DFT results

BaCuSO (Pmmm) / MACE-MPA-0 (machine-learned potential) / E_f -1.2 eV/atom
CaMgAg3AuIn2 (R3m), R3m order with 17% unlike pairs / rMS-RPBEl (remark: doubtful: it includes the strain energy of another functional's geometry) / E_f -0.3 eV/atom
Cd₃SeTe₂ (C2/c, No. 15) / GGA-PBEsol / E_f -0.3 eV/atom
Cd6BeTe7 (R3m) / GGA-PBEsol / E_f -0.3 eV/atom
Cd6S5Te (R3) / PET-OMat-S (machine-learned potential) / E_f -0.6 eV/atom
Ba₅Ga₅Sn (P6̄m2, No. 187) / AM05 (remark: doubtful: it includes the strain energy of another functional's geometry) / E_f -0.6 eV/atom
AuP₂Si₄ (C2/m, No. 12) / SG4 / E_f 0.0 eV/atom
YSeS (Cm) / GGA-PBEsol / E_f -1.7 eV/atom
AgLaPt₄ (F4̄3m, No. 216) / OFR2 / E_f -0.8 eV/atom
Ge2HfZrO6 (Pm) / LAK (remark: doubtful: it includes the strain energy of another functional's geometry) / E_f -2.7 eV/atom
C₄H₁₀N₂S₄ (P2₁/c, No. 14) / rVV10 / E_f -0.2 eV/atom
GaSiTi₆ (P6̄m2, No. 187) / PET-OMAD-S (machine-learned potential) / E_f -0.4 eV/atom
Mo₂PtRh (Cmmm, No. 65) / MACE-MPA-0 (machine-learned potential) / E_f -0.2 eV/atom
HfZr5N5 (C2/m) / PET-OMAD-S (machine-learned potential) / E_f -1.9 eV/atom
Al₃As₇Ga₄ (P1, No. 1) / DFT-LDA / E_f -0.4 eV/atom
HfS₃Se₅Sn₃ (P3m1, No. 156) / MACE-MPA-0 (machine-learned potential) (remark: doubtful: it includes the strain energy of another functional's geometry) / E_f -0.6 eV/atom
GeHfRu₄Zn₂ (P4/mmm, No. 123) / HSE / E_f -0.4 eV/atom
Mn₆SSe₄Te (P3m1, No. 156) / MACE-MPA-0 (machine-learned potential) / E_f -0.4 eV/atom
Ni9InSn2 (P-6m2) / PET-OMat-S (machine-learned potential) / E_f 0.3 eV/atom
La4Se3 (R-3m) / HSE (remark: doubtful: it includes the strain energy of another functional's geometry) / E_f -1.8 eV/atom
Al₃CoHf₃Rh₂ (P6̄2m, No. 189) / DFT-LDA (remark: doubtful: it includes the strain energy of another functional's geometry) / E_f -0.8 eV/atom
Al₄As₆In₃Sb (Imm2, No. 44) / r2SCAN+rVV10 (remark: doubtful: it includes the strain energy of another functional's geometry) / E_f -0.4 eV/atom
La3Pb7 (Cmmm) / HSE / E_f -0.6 eV/atom
CuIr₃La₂Zn₄ (P4̄m2, No. 115) / DFT-LDA (remark: doubtful: it includes the strain energy of another functional's geometry) / E_f -0.4 eV/atom
BiHfMg₂O₆ (R3, No. 146) / GGA-PBEsol / E_f -2.5 eV/atom
Co₂Si (Fm3̄m, No. 225) / HSE (remark: doubtful: it includes the strain energy of another functional's geometry) / E_f 0.2 eV/atom [experimental value: Co2Si (Pnma): formation enthalpy = -27.6 kcal/mol (298 K, listed as formation energy)]
C₇H₇FO₄ (P1̄, No. 2) / PBEsol+D3 (remark: doubtful: it includes the strain energy of another functional's geometry) / E_f -0.6 eV/atom
ScTi4Tl5 (P4/mmm) / PET-OMat-S (machine-learned potential) / E_f 0.1 eV/atom
Nb2W4C3N3 (P3m1) / r2SCAN+D3(BJ)-ATM+SOC / E_f -0.5 eV/atom
Ag₂Mn₂O₆Zn (R3̄, No. 148) / HSE / E_f -1.2 eV/atom
InSbTe₃ (Cmm2, No. 35) / HSE06+D3(BJ) (remark: doubtful: it includes the strain energy of another functional's geometry) / E_f -0.2 eV/atom
InRh₃Zn₂ (P4/mmm, No. 123) / SevenNet-0 (machine-learned potential) / E_f -0.4 eV/atom